{"compound": "LaZrNbN3", "space_group": "P21/m, no. 11", "system": "(100) face, 11.2 Å thick", "method": "r²SCAN+SOC", "density of states within about 0.2 eV of the Fermi energy [states/eV per atom]": 0.385}
{"compound": "Nb3W4", "space_group": "R-3m, no. 166", "method": "PBEsol", "density of states within about 0.2 eV of the Fermi energy [states/eV per atom]": 0.524}
{"compound": "Ca3Pd4Bi2", "space_group": "C2/m, no. 12", "method": "HSEsol+SOC", "density of states within about 0.2 eV of the Fermi energy [states/eV per atom]": 0.245}
{"compound": "TaMo3S4Se4", "space_group": "Pm", "system": "sheet, 1 layer", "method": "LDA", "density of states within about 0.2 eV of the Fermi energy [states/eV per atom]": 0.331}
{"compound": "RhTeS2", "space_group": "R-3m", "system": "(11-20) surface, 10.6 Å film", "method": "HSE06", "density of states within about 0.2 eV of the Fermi energy [states/eV per atom]": 0.221}
{"compound": "Rh2Co5Ni", "space_group": "R3m, no. 160", "method": "r2SCAN", "density of states within about 0.2 eV of the Fermi energy [states/eV per atom]": 0.967, "spin polarisation in the vicinity of the Fermi level [%]": -68.61, "largest atomic spin magnetic moment [μB]": 2.056}
{"compound": "TaIrCo", "space_group": "P63/mmc, no. 194", "system": "(10-10) face, 7.3 Å thick", "method": "r2SCAN", "density of states within about 0.2 eV of the Fermi energy [states/eV per atom]": 0.628}
{"compound": "TiNi2Al5", "space_group": "I4/mmm, no. 139", "system": "(100) face, 7.8 Å thick", "method": "HSE12s", "density of states within about 0.2 eV of the Fermi energy [states/eV per atom]": 0.363}
{"compound": "ordered Ba0.8Sr0.2Au", "space_group": "P4/mmm, no. 123", "method": "r2SCAN", "density of states within about 0.2 eV of the Fermi energy [states/eV per atom]": 0.743}
{"compound": "Sc6Sb3AsSe2", "space_group": "C2/m", "system": "(010) surface, 11.8 Å film", "method": "PBEsol", "density of states within about 0.2 eV of the Fermi energy [states/eV per atom]": 0.495}
{"compound": "Ag2TcI6", "space_group": "R-3, no. 148", "method": "r2SCAN", "density of states within about 0.2 eV of the Fermi energy [states/eV per atom]": 1.007}
{"compound": "Au4Ag3Sn2", "space_group": "C2/m", "system": "(100) surface, 4.4 Å film", "method": "PBEsol", "remark": "doubtful", "density of states within about 0.2 eV of the Fermi energy [states/eV per atom]": 0.517}
{"compound": "Sc2SiSe", "space_group": "Cmcm, no. 63", "system": "(010) face, 10.4 Å thick", "method": "HSE06", "density of states within about 0.2 eV of the Fermi energy [states/eV per atom]": 0.326}
{"compound": "FeSi2", "space_group": "Fm-3m, no. 225", "system": "(110) face, 9.4 Å thick", "method": "TM", "density of states within about 0.2 eV of the Fermi energy [states/eV per atom]": 0.690}
{"compound": "UIr3", "space_group": "Pm-3m", "method": "HSEsol", "density of states within about 0.2 eV of the Fermi energy [states/eV per atom]": 0.693, "average band velocity magnitude at EF [10⁵ m/s]": 3.611}
{"compound": "Nb4AlC2P", "space_group": "P-6m2", "system": "(11-20) surface, 6.4 Å film", "method": "LDA", "density of states within about 0.2 eV of the Fermi energy [states/eV per atom]": 0.692}
{"compound": "BaZn2Si2", "space_group": "I4/mmm, no. 139", "system": "(100) face, 6.7 Å thick", "method": "HISS+SOC", "density of states within about 0.2 eV of the Fermi energy [states/eV per atom]": 0.237}
{"compound": "Ge3C", "space_group": "R-3m, no. 166", "system": "(11-20) face, 7.3 Å thick", "method": "LDA", "density of states within about 0.2 eV of the Fermi energy [states/eV per atom]": 0.371}
{"compound": "ordered In0.75Al0.25Sb", "space_group": "C2/m, no. 12", "method": "SCAN+rVV10", "density of states within about 0.2 eV of the Fermi energy [states/eV per atom]": 0.558}
{"compound": "UGe3", "space_group": "Pm-3m, no. 221", "system": "(111) face, 4.8 Å thick", "method": "PBEsol", "density of states within about 0.2 eV of the Fermi energy [states/eV per atom]": 2.413}
{"compound": "α-UB2C", "method": "PBEsol", "density of states within about 0.2 eV of the Fermi energy [states/eV per atom]": 1.059}
{"compound": "CaPd2NiGa4", "space_group": "R-3m", "system": "(10-10) surface, 4.8 Å film", "method": "HSE06", "density of states within about 0.2 eV of the Fermi energy [states/eV per atom]": 0.384}
{"compound": "Sr4ZnIn", "system": "(110) thin film, roughly 8 angstroms thick", "method": "PBEsol", "density of states within about 0.2 eV of the Fermi energy [states/eV per atom]": 0.875}
{"compound": "Y3NiCu2Al3", "space_group": "P-62m, no. 189", "system": "(10-10) face, 6.0 Å thick", "method": "LDA", "remark": "doubtful", "density of states within about 0.2 eV of the Fermi energy [states/eV per atom]": 0.932}